{"formula": "UCuAs2", "sg": "P4/nmm, no. 129", "case": "Ag on the Cu site (Ag_Cu), 1 in every 8 substituted", "xc": "DFT-LDA", "remark": "doubtful: it includes the strain energy of another functional's geometry", "substitution energy [eV]": 0.55}
{"formula": "BaRh3Ge2", "sg": "Imma, no. 74", "case": "Ga on the Ge site (Ga_Ge), 1 in every 12 substituted", "xc": "r2SCAN+SOC", "remark": "doubtful: it includes the strain energy of another functional's geometry", "substitution energy [eV]": 0.12}
{"formula": "Ba2ZrSnO6", "sg": "I4/mmm, no. 139", "case": "S on the O site (S_O), 1 in every 18 substituted", "xc": "r2SCAN+D3(BJ)", "substitution energy [eV]": 3.78}
{"formula": "CoCu3Al6", "sg": "P3m1", "case": "Hg substituting for Al (site 6 of 6), 1 in 18", "xc": "AM05", "remark": "doubtful: it includes the strain energy of another functional's geometry", "substitution energy [eV]": 0.84}
{"formula": "Sc5CSe4", "sg": "I4/m, no. 87", "case": "S on the Se site (S_Se), 1 in every 12 substituted", "xc": "r2SCAN meta-GGA", "substitution energy [eV]": -0.59}
{"formula": "WCo3Ni4", "sg": "I4/mmm, no. 139", "case": "Pd on the Co site (Pd_Co) (next to 4 Co and 8 Ni), 1 in every 12 substituted", "xc": "vdW-DF2", "remark": "doubtful: it includes the strain energy of another functional's geometry", "substitution energy [eV]": 0.11}
{"formula": "magnesium indium oxide", "sg": "Imma, no. 74", "case": "Pb on the In site (Pb_In) (6-fold site), 1 in every 8 substituted", "xc": "DFT-LDA", "remark": "doubtful: it includes the strain energy of another functional's geometry", "substitution energy [eV]": 2.34}
{"formula": "Hg2Zn2S3Te", "sg": "Pm, no. 6", "case": "Sb on the Te site (Sb_Te) (next to 3 Hg and 1 Zn), 1 in every 4 substituted", "xc": "DFT-LDA", "remark": "doubtful: it includes the strain energy of another functional's geometry", "substitution energy [eV]": 0.71}
{"formula": "Ti5Ge3", "sg": "P63/mcm, no. 193", "case": "Ta on the Ge site (Ta_Ge), 1 in every 12 substituted", "xc": "DFT (PBEsol)", "substitution energy [eV]": 3.26}
{"formula": "PdNiGe", "sg": "P4/nmm, no. 129", "case": "As on the Pd site (As_Pd), 1 in every 8 substituted", "xc": "r2SCAN+rVV10", "substitution energy [eV]": 2.51}
{"formula": "CrNbCN", "sg": "P4/mmm, no. 123", "case": "P on the N site (P_N), 1 in every 8 substituted", "xc": "BEEF-vdW", "remark": "doubtful: it includes the strain energy of another functional's geometry", "substitution energy [eV]": 2.15}
{"formula": "CsCl-type TiRu", "case": "Na on the Ti site (Na_Ti), 1 in every 16 substituted", "xc": "GAM", "remark": "doubtful: it includes the strain energy of another functional's geometry", "substitution energy [eV]": 4.58}
{"formula": "CaCu2O4", "sg": "Pmna", "case": "Cd substituting for Cu, 1 in 8", "xc": "WC", "remark": "doubtful: it includes the strain energy of another functional's geometry", "substitution energy [eV]": 0.38}
{"formula": "MAX-phase Ta2GaC", "case": "vanadium on the Ta site, 1 in every 16 substituted", "xc": "DFT (PBEsol)", "substitution energy [eV]": 0.12}
{"formula": "Y3Zr2N4", "sg": "P-3m1, no. 164", "case": "Sn on the Zr site (Sn_Zr), 1 in every 8 substituted", "xc": "r2SCAN meta-GGA", "substitution energy [eV]": 6.15}
{"formula": "SnGe6", "sg": "P-1, no. 2", "case": "Al on the Sn site (Al_Sn), 1 in every 4 substituted", "xc": "DFT-LDA", "substitution energy [eV]": 0.04}